Calculated properties

| Formula | Symmetry | System | measured | Method | Remark | Result |
|---|---|---|---|---|---|---|
| monoclinic ScBiO3 | Cc | +0.75% axial strain in the [001] direction | - | PBEsol | - | longest distance from Bi to its first shell of neighbours 2.465 Å; mean transverse strain -0.220 % |
| tetragonal Cu2MnGeS4 | I-42m | +2% biaxial strain parallel to (001) | unstrained Cu2MnGeS4 (orthorhombic, Pmn21): density 4.11 g/cm³ (X-ray density) | r2SCAN | - | lattice constant a 5.497 Å; lattice constant c 10.19 Å; density 4.131 g/cm³; mean distance to the nearest neighbour 2.290 Å; shortest distance from Cu to its first shell of neighbours 2.302 Å; longest distance from Cu to its first shell of neighbours 2.302 Å |
| CsH3Cu2S2O10 | C2/m | - | - | B3PW91 | doubtful: the k-points may have missed a band edge, or a crossing of bands | calculated band gap 0.9 eV |
| tetragonal Pt6AgAu | P4/mmm | -3% biaxial strain parallel to (001) | - | r2SCAN | - | lattice constant a 3.867 Å; lattice constant c 8.266 Å; density 19.82 g/cm³; mean distance to the nearest neighbour 2.734 Å; shortest distance from Pt to its first shell of neighbours 2.734 Å; longest distance from Pt to its first shell of neighbours 2.841 Å |